Simulation summary

With CCSD(T) at the basis limit, we obtain for the insertion of B(OCH3) into H3C-SiH3 a ΔE‡_ins of 107.48 kJ/mol, an E(products) − E(reactants) of -204.66 kJ/mol and an attacker singlet/triplet gap of 293.07 kJ/mol.
Calculations on oxygen on W(110), after 13.7 L of O2 at 350 K with r2SCAN (VASP) yield an incremental adsorption energy per atom for the last O atoms of -4.25 eV and an integral adsorption energy per O atom of -4.28 eV.
With PET-MAD (a learned potential), we obtain for a Σ13(320) grain boundary in Cu with S in hole 1 and S for its roomy atom a segregation energy normalized by the number of defects of -0.74 eV and a grain boundary excess volume of 1.78 Å.
Calculations on an O adlayer on a monolayer Ir film atop Pd on Cu(111) under an imposed strain of +4.2% with r2SCAN (VASP, free layers: 2, k points: 12, layers: 4) yield an O chemisorption energy at 1/4 ML of -2.15 eV and an adsorption-induced work-function shift ΔΦ at θ = 1/4 ML of 0.25 eV.
With HSE, we obtain for phosphorus diffusion via O–Si⁴⁺–O around site 28 in the +3.7%-strained SiO2/Si(111) interface model E with net charge +1 (∠Si–O–Si = 149° and 148°) a formation energy (references: atom in bulk crystalline Si, host with the same charge) of 4.04 eV.
Calculations on atomic oxygen on the Ti(0001) surface following a 12 L O2 exposure at 450 K with the mean of r2SCAN and BEEF-vdW yield an incremental adsorption energy per atom for the last O atoms of -5.50 eV and an integral adsorption energy per O atom of -5.91 eV.
With r2SCAN (our DFT code, on a learned potential's structure), we obtain for a (20-21) grain boundary in ruthenium where O occupies void 1, C replaces the host atom at the spacious site and S replaces the one at the compressed site a specific resistance AR of 1.021 fΩ m².
Calculations on an O adlayer on a monolayer Rh film atop Ru on Os(0001) under an imposed strain of +3% with r2SCAN (our DFT code, free layers: 3, k points: 12, layers: 6) yield an O chemisorption energy at 1/4 ML of -2.34 eV and an adsorption-induced work-function shift ΔΦ at θ = 1/4 ML of 0.25 eV.
With r2SCAN (our DFT code, on VASP's structure), we obtain for Al for Si in the film (site 1, with 2 Ge and 2 Si as neighbours) at a contact of amorphous Ti0.50(Si,Ge)0.50 on Si0.5Ge0.5, sample 11 an energy of segregation from the bulk of -0.68 eV and an electron Schottky barrier shift ΔφBn of 0.146 eV.
With HSE06+SOC, we obtain for B substituting for Ge in plane 5 (site 3, 1 Ge and 3 Si neighbors) at the a-Ti0.50(Si,Ge)0.50/Si0.5Ge0.5 interface, sample 4 an energy of segregation from the bulk of -0.47 eV and an electron Schottky barrier shift ΔφBn of 0.800 eV.
Calculations on O on 2 ML Ir/Rh(111) under -3.7% strain with r2SCAN (VASP, free layers: 3, k points: 12, layers: 7) yield an O chemisorption energy at 1/4 ML of -1.55 eV.
Calculations on sulfur incorporated in the film on the silicon site surrounded by 4 titanium and 1 silicon atoms (site 1) in sample 1 of silicon contacted with amorphous Ti0.50Si0.50 with r²SCAN yield a volume change on adding the dopant of -1.75 Å³, a residual energy (dopant removed) of 0.00036 eV and an absolute residual ΔV after dopant removal of 0.055 Å³.
With r2SCAN (VASP), we obtain for atomic oxygen on the V(110) surface following a 300 L O2 exposure at 250 K an incremental adsorption energy per atom for the last O atoms of -2.68 eV and an integral adsorption energy per O atom of -4.56 eV.
With HSE06 (VASP, on relaxed structures, arrangements: 3, force limit: 0.02, test path: True), we obtain for Ge hopping along O-Si⁴⁺-O in amorphous SiO2, model A (around 79: Si-O-Si 137° and 138°) an energy barrier for the hop of 1.49 eV.
Calculations on Sb in a void of the film (site 1, with 4 Ti and 5 Si as neighbours) at a contact of amorphous Ti0.50Si0.50 on Si, sample 23 with r²SCAN yield a volume change on adding the dopant of 16.3 Å³, a residual energy (dopant removed) of 0.00036 eV and an absolute residual ΔV after dopant removal of 0.0070 Å³.
With PET-MAD (a learned potential), we obtain for the -1.5%-strained Ni(1 ML)/Pd(111) surface with adsorbed oxygen an O chemisorption energy at 1/4 ML of -4.39 eV, a ΔE_ads(O, 1/4 → 1/2 ML) of -3.77 eV, a differential adsorption energy of oxygen on going from 1/2 to 1 monolayer of -2.40 eV and a ν⊥(O) at 1/4 ML of 430 cm-1.